amorphous Ga2O3, O atom (bonded to 3 Ga; 3.29 Å from the defect) at an O vacancy holding one H (charge -1; as H on metal; the missing O was bonded to 3 Ga; nearest metals Ga at 1.7 Å, Ga at 1.9 Å, Ga at 2.3 Å, Ga at 3.4 Å and Ga at 3.6 Å) by r2SCAN meta-GGA (remark: not checked against measurements; a learned potential made the glass; metals trap two of the electrons, and in HSE06 such forms are almost never as stable as charge +1; without the cell's charged background, about 0.2 eV higher per unit of positive charge; with the core hole its sign may differ) -> initial-state O 1s binding-energy shift (relative to its element's mean in the defect-free film) -0.15 eV, initial-state O 1s binding-energy shift (relative to the same atom without the defect) 0.07 eV
In-Ga-Zn oxide (amorphous, 5:1:3 metal atomic ratio), O atom (bonded to 4 In; 3.95 Å from the defect) at interstitial H (charge -1; as a hydroxyl; nearest metals Zn at 2.6 Å, In at 2.6 Å, Zn at 3.0 Å, In at 3.0 Å and In at 3.2 Å) by r2SCAN meta-GGA (remark: not checked against measurements; a learned potential made the glass; it may ionize in a larger cell; metals trap two of the electrons, and in HSE06 such forms are almost never as stable as charge +1; includes a lasting rearrangement of the glass; without the cell's charged background, about 0.2 eV higher per unit of positive charge; with the core hole its sign may differ) -> initial-state O 1s binding-energy shift (relative to its element's mean in the defect-free film) 0.22 eV, initial-state O 1s binding-energy shift (relative to the same atom without the defect) 0.16 eV
InGaZnO4 (amorphous, quench rate = 270 K/ps), O atom (bonded to 3 In and 1 Zn; to 3 In and 2 Zn without the defect; 3.80 Å from the defect) at interstitial H (charge -1; as H on metal; nearest metals Ga at 1.8 Å, Zn at 1.8 Å, Zn at 2.0 Å, Ga at 2.7 Å and In at 3.5 Å) by r2SCAN meta-GGA (remark: not checked against measurements; a learned potential made the glass; usually not the lowest form at this charge; without the cell's charged background, about 0.2 eV higher per unit of positive charge; with the core hole its sign may differ) -> initial-state O 1s binding-energy shift (relative to its element's mean in the defect-free film) -0.25 eV, initial-state O 1s binding-energy shift (relative to the same atom without the defect) 0.02 eV
In-Ga-Zn oxide (amorphous, 2:2:1 metal atomic ratio), O atom (neighbours Ga at 1.90 Å (which has 3 O), In at 2.14 Å (5 O), In at 2.14 Å (5 O); 2.89 Å from the defect) at interstitial H (charge -1; as H on metal; nearest metals Ga at 1.6 Å, In at 2.5 Å, Zn at 3.3 Å, Zn at 3.3 Å and In at 3.3 Å) by r2SCAN meta-GGA (remark: not checked against measurements; a learned potential made the glass; usually not the lowest form at this charge; without the cell's charged background, about 0.2 eV higher per unit of positive charge; with the core hole its sign may differ) -> initial-state O 1s binding-energy shift (relative to its element's mean in the defect-free film) -0.24 eV, initial-state O 1s binding-energy shift (relative to the same atom without the defect) -0.46 eV
amorphous In-Zn oxide (In:Zn = 1:3), O atom (bonded to 1 In and 3 Zn; 3.79 Å from the defect) at interstitial H (charge -1; as H on metal; nearest metals Zn at 1.6 Å, Zn at 1.8 Å, Zn at 1.8 Å, Zn at 2.5 Å and Zn at 3.3 Å) by r2SCAN meta-GGA (remark: not checked against measurements; a learned potential made the glass; usually not the lowest form at this charge; without the cell's charged background, about 0.2 eV higher per unit of positive charge; with the core hole its sign may differ) -> initial-state O 1s binding-energy shift (relative to its element's mean in the defect-free film) 0.20 eV, initial-state O 1s binding-energy shift (relative to the same atom without the defect) -0.26 eV
In-Ga-Zn oxide (amorphous, 3:1:2 metal atomic ratio), O atom (bonded to 1 In and 3 Zn; to 2 In and 2 Zn without the defect; 2.93 Å from the defect) at interstitial H (charge -1; as H on metal; nearest metals Zn at 1.7 Å, Zn at 1.7 Å, In at 3.0 Å, In at 3.2 Å and Ga at 3.3 Å) by r2SCAN meta-GGA (remark: not checked against measurements; a learned potential made the glass; the structure isn't a minimum in HSE06; usually not the lowest form at this charge; includes a lasting rearrangement of the glass; without the cell's charged background, about 0.2 eV higher per unit of positive charge; with the core hole its sign may differ) -> initial-state O 1s binding-energy shift (relative to its element's mean in the defect-free film) 0.00 eV, initial-state O 1s binding-energy shift (relative to the same atom without the defect) 0.01 eV
amorphous In-Ga-Zn oxide (In:Ga:Zn = 1:1:2), O atom (bonded to 1 In, 1 Ga and 2 Zn; 2.39 Å from the defect) at an O vacancy holding one H (charge -1; as H on metal; the missing O was bonded to 1 In, 1 Ga and 2 Zn; nearest metals In at 1.7 Å, In at 2.1 Å, Zn at 2.2 Å, Ga at 2.7 Å and Zn at 3.2 Å) by r2SCAN meta-GGA (remark: not checked against measurements; a learned potential made the glass; metals trap two of the electrons, and in HSE06 such forms are almost never as stable as charge +1; includes a lasting rearrangement of the glass; without the cell's charged background, about 0.2 eV higher per unit of positive charge; with the core hole its sign may differ) -> initial-state O 1s binding-energy shift (relative to its element's mean in the defect-free film) -0.23 eV, initial-state O 1s binding-energy shift (relative to the same atom without the defect) 0.34 eV
In-Ga-Zn oxide (amorphous, 3:1:1 metal atomic ratio), O atom (of a hydroxyl; neighbours Zn at 1.99 Å (which has 4 O), In at 2.13 Å (5 O), Zn at 2.41 Å (5 O); H at 1.000 Å; 1.0 Å from the defect) at interstitial H (charge +1; as a hydroxyl; nearest metals Zn at 2.4 Å, Zn at 2.4 Å, In at 2.6 Å, Zn at 2.8 Å and Zn at 2.9 Å) by r2SCAN meta-GGA (remark: not checked against measurements; a learned potential made the glass; without the cell's charged background, about 0.2 eV higher per unit of positive charge; with the core hole its sign may differ) -> initial-state O 1s binding-energy shift (relative to its element's mean in the defect-free film) 0.86 eV, initial-state O 1s binding-energy shift (relative to the same atom without the defect) 0.94 eV
amorphous In-Ga-Zn oxide (In:Ga:Zn = 2:1:2), O atom (bonded to 2 In and 1 Zn; 3.93 Å from the defect) at an O vacancy (charge 0; the missing O was bonded to 2 In and 2 Zn; nearest metals In at 2.0 Å, In at 2.2 Å, Zn at 2.6 Å, Zn at 3.1 Å and In at 3.7 Å) by r2SCAN meta-GGA (remark: not checked against measurements; a learned potential made the glass; it may ionize in a larger cell; with the core hole its sign may differ) -> initial-state O 1s binding-energy shift (relative to its element's mean in the defect-free film) -0.51 eV, initial-state O 1s binding-energy shift (relative to the same atom without the defect) 0.03 eV
non-crystalline In-Ga oxide of metal composition In:Ga = 1:5, O atom (bonded to 1 In and 2 Ga; 2.98 Å from the defect) at an O vacancy (charge 0; the missing O was bonded to 1 In and 3 Ga; nearest metals Ga at 1.3 Å, In at 2.2 Å, Ga at 2.4 Å, Ga at 3.0 Å and In at 3.5 Å) by r2SCAN meta-GGA (remark: not checked against measurements; a learned potential made the glass; with the core hole its sign may differ) -> initial-state O 1s binding-energy shift (relative to its element's mean in the defect-free film) -0.03 eV, initial-state O 1s binding-energy shift (relative to the same atom without the defect) 0.00 eV
amorphous In-Ga-Zn oxide (In:Ga:Zn = 5:1:6), O atom (bonded to 2 In and 2 Zn; 3.50 Å from the defect) at an O vacancy (charge +2; the missing O was bonded to 2 In and 2 Zn; nearest metals Zn at 2.3 Å, In at 2.4 Å, Zn at 2.5 Å, In at 2.6 Å and Zn at 3.0 Å) by r2SCAN meta-GGA (remark: not checked against measurements; a learned potential made the glass; without the cell's charged background, about 0.2 eV higher per unit of positive charge; with the core hole its sign may differ) -> initial-state O 1s binding-energy shift (relative to its element's mean in the defect-free film) 0.37 eV, initial-state O 1s binding-energy shift (relative to the same atom without the defect) 0.21 eV
In-Ga-Zn oxide (amorphous, 2:1:3 metal atomic ratio), O atom (bonded to 1 In, 1 Ga and 1 Zn; 3.61 Å from the defect) at interstitial H (charge +1; as a hydroxyl; nearest metals Zn at 2.3 Å, In at 2.3 Å, Zn at 2.4 Å, Ga at 2.7 Å and Zn at 3.0 Å) by r2SCAN meta-GGA (remark: not checked against measurements; a learned potential made the glass; without the cell's charged background, about 0.2 eV higher per unit of positive charge; with the core hole its sign may differ) -> initial-state O 1s binding-energy shift (relative to its element's mean in the defect-free film) 0.51 eV, initial-state O 1s binding-energy shift (relative to the same atom without the defect) 0.12 eV
In-Ga-Zn oxide (amorphous, 2:3:1 metal atomic ratio), O atom (bonded to 2 In and 1 Ga; 3.59 Å from the defect) at an O vacancy holding two H (charge +2; as one H on metal and a hydroxyl; the missing O was bonded to 2 In, 1 Ga and 1 Zn; nearest metals Ga at 1.8 Å, In at 2.2 Å, Zn at 2.5 Å, In at 2.5 Å and In at 3.6 Å) by r2SCAN meta-GGA (remark: not checked against measurements; a learned potential made the glass; without the cell's charged background, about 0.2 eV higher per unit of positive charge; with the core hole its sign may differ) -> initial-state O 1s binding-energy shift (relative to its element's mean in the defect-free film) 0.24 eV, initial-state O 1s binding-energy shift (relative to the same atom without the defect) 0.18 eV
In-Ga-Zn oxide (amorphous, 1:3:6 metal atomic ratio), O atom (bonded to 1 Ga and 3 Zn; 3.42 Å from the defect) at an O vacancy holding two H (charge 0; as two H on metals; the missing O was bonded to 1 Ga and 3 Zn; nearest metals Ga at 1.9 Å, Zn at 2.0 Å, Zn at 2.0 Å, Zn at 2.3 Å and Ga at 3.4 Å) by r2SCAN meta-GGA (remark: not checked against measurements; a learned potential made the glass; with the core hole its sign may differ) -> initial-state O 1s binding-energy shift (relative to its element's mean in the defect-free film) -0.17 eV, initial-state O 1s binding-energy shift (relative to the same atom without the defect) 0.06 eV
non-crystalline Ga-Zn oxide of metal composition Ga:Zn = 2:1, O atom (bonded to 2 Ga and 1 Zn; 2.43 Å from the defect) at an O vacancy (charge +2; the missing O was bonded to 3 Ga; nearest metals Ga at 2.0 Å, Ga at 2.2 Å, Ga at 2.4 Å, Zn at 3.1 Å and Ga at 3.1 Å) by r2SCAN meta-GGA (remark: not checked against measurements; a learned potential made the glass; without the cell's charged background, about 0.2 eV higher per unit of positive charge; with the core hole its sign may differ) -> initial-state O 1s binding-energy shift (relative to its element's mean in the defect-free film) 0.59 eV, initial-state O 1s binding-energy shift (relative to the same atom without the defect) 0.51 eV
non-crystalline In-Zn oxide of metal composition In:Zn = 1:1, O atom (bonded to 1 In and 2 Zn; 3.18 Å from the defect) at an O vacancy (charge +2; the missing O was bonded to 1 In and 3 Zn; nearest metals Zn at 1.9 Å, In at 2.1 Å, Zn at 2.2 Å, Zn at 3.1 Å and Zn at 3.2 Å) by r2SCAN meta-GGA (remark: not checked against measurements; a learned potential made the glass; without the cell's charged background, about 0.2 eV higher per unit of positive charge; with the core hole its sign may differ) -> initial-state O 1s binding-energy shift (relative to its element's mean in the defect-free film) 0.08 eV, initial-state O 1s binding-energy shift (relative to the same atom without the defect) 0.26 eV
In-Ga-Zn oxide (amorphous, 1:3:2 metal atomic ratio), O atom (neighbours Ga at 1.83 Å (which has 4 O), Ga at 1.88 Å (4 O), Zn at 2.02 Å (4 O)), defect-free, quenched sample 5 by r2SCAN meta-GGA (remark: not checked against measurements; a learned potential made the glass) -> initial-state O 1s binding-energy shift (relative to its element's mean in the defect-free film) -0.26 eV
non-crystalline In-Zn oxide of metal composition In:Zn = 1:2, O atom (bonded to 2 In and 2 Zn; 3.39 Å from the defect) at interstitial H (charge -1; as H on metal; nearest metals Zn at 1.7 Å, Zn at 1.8 Å, In at 2.1 Å, Zn at 3.1 Å and Zn at 3.7 Å) by r2SCAN meta-GGA (remark: not checked against measurements; a learned potential made the glass; usually not the lowest form at this charge; without the cell's charged background, about 0.2 eV higher per unit of positive charge; with the core hole its sign may differ) -> initial-state O 1s binding-energy shift (relative to its element's mean in the defect-free film) -0.20 eV, initial-state O 1s binding-energy shift (relative to the same atom without the defect) -0.05 eV
non-crystalline In-Ga oxide of metal composition In:Ga = 3:1, O atom (bonded to 2 In and 1 Ga; 3.73 Å from the defect) at an O vacancy (charge 0; the missing O was bonded to 1 In and 2 Ga; nearest metals Ga at 2.0 Å, In at 2.0 Å, Ga at 2.7 Å, Ga at 3.2 Å and In at 3.5 Å) by r2SCAN meta-GGA (remark: not checked against measurements; a learned potential made the glass; with the core hole its sign may differ) -> initial-state O 1s binding-energy shift (relative to its element's mean in the defect-free film) -0.11 eV, initial-state O 1s binding-energy shift (relative to the same atom without the defect) 0.05 eV
non-crystalline In-Zn oxide of metal composition In:Zn = 5:1, O atom (bonded to 4 In; to 3 In without the defect; 2.31 Å from the defect) at an O vacancy (charge +2; the missing O was bonded to 4 In; nearest metals In at 2.1 Å, In at 2.2 Å, In at 2.3 Å, In at 2.3 Å and In at 3.4 Å) by r2SCAN meta-GGA (remark: not checked against measurements; a learned potential made the glass; includes a lasting rearrangement of the glass; without the cell's charged background, about 0.2 eV higher per unit of positive charge; with the core hole its sign may differ) -> initial-state O 1s binding-energy shift (relative to its element's mean in the defect-free film) 0.53 eV, initial-state O 1s binding-energy shift (relative to the same atom without the defect) 0.40 eV
amorphous In-Ga-Zn oxide (In:Ga:Zn = 2:1:1), O atom (bonded to 2 In and 1 Ga; to 3 In and 1 Ga without the defect; 3.40 Å from the defect) at an O vacancy holding two H (charge +2; as one H on metal and a hydroxyl; the missing O was bonded to 2 Ga and 1 Zn; nearest metals Ga at 1.8 Å, Ga at 1.9 Å, Zn at 2.1 Å, Ga at 2.5 Å and Ga at 3.7 Å) by r2SCAN meta-GGA (remark: not checked against measurements; a learned potential made the glass; without the cell's charged background, about 0.2 eV higher per unit of positive charge; with the core hole its sign may differ) -> initial-state O 1s binding-energy shift (relative to its element's mean in the defect-free film) 0.48 eV, initial-state O 1s binding-energy shift (relative to the same atom without the defect) 0.30 eV
non-crystalline In-Zn oxide of metal composition In:Zn = 2:1, O atom (of a hydroxyl; neighbours Zn at 2.08 Å (which has 5 O), In at 2.24 Å (5 O), Zn at 2.26 Å (5 O); H at 0.980 Å; 0.98 Å from the defect) at interstitial H (charge -1; as a hydroxyl; nearest metals Zn at 2.5 Å, Zn at 2.6 Å, In at 2.6 Å, In at 2.6 Å and In at 2.8 Å) by r2SCAN meta-GGA (remark: not checked against measurements; a learned potential made the glass; it may ionize in a larger cell; metals trap two of the electrons, and in HSE06 such forms are almost never as stable as charge +1; includes a lasting rearrangement of the glass; without the cell's charged background, about 0.2 eV higher per unit of positive charge; with the core hole its sign may differ) -> initial-state O 1s binding-energy shift (relative to its element's mean in the defect-free film) 0.50 eV, initial-state O 1s binding-energy shift (relative to the same atom without the defect) 0.59 eV
In-Ga-Zn oxide (amorphous, 10:1:1 metal atomic ratio), O atom (bonded to 3 In; 3.48 Å from the defect) at an O vacancy holding one H (charge -1; as H on metal; the missing O was bonded to 4 In; nearest metals In at 2.2 Å, In at 2.2 Å, In at 2.2 Å, In at 2.3 Å and In at 3.6 Å) by r2SCAN meta-GGA (remark: not checked against measurements; a learned potential made the glass; it may ionize in a larger cell; metals trap two of the electrons, and in HSE06 such forms are almost never as stable as charge +1; without the cell's charged background, about 0.2 eV higher per unit of positive charge; with the core hole its sign may differ) -> initial-state O 1s binding-energy shift (relative to its element's mean in the defect-free film) -0.44 eV, initial-state O 1s binding-energy shift (relative to the same atom without the defect) 0.00 eV
In-Ga-Zn oxide (amorphous, 4:2:3 metal atomic ratio), O atom (bonded to 1 In and 2 Zn; 3.81 Å from the defect) at an O vacancy holding one H (charge +1; as H on metal; the missing O was bonded to 2 In and 2 Zn; nearest metals Zn at 1.8 Å, Zn at 1.9 Å, In at 2.0 Å, In at 2.6 Å and In at 3.7 Å) by r2SCAN meta-GGA (remark: not checked against measurements; a learned potential made the glass; without the cell's charged background, about 0.2 eV higher per unit of positive charge; with the core hole its sign may differ) -> initial-state O 1s binding-energy shift (relative to its element's mean in the defect-free film) 0.14 eV, initial-state O 1s binding-energy shift (relative to the same atom without the defect) 0.00 eV